Simulation summary

## AgAuCu3In [P3m1]
r2SCAN+D3(BJ)-ATM+SOC results
N(E) within ~0.4 eV of EF: 0.284 states/eV per atom

## Sc4InY2As7 [R-3m], at 4.5 GPa
SG4 results
N(E) within ~0.4 eV of EF: 0.205 states/eV per atom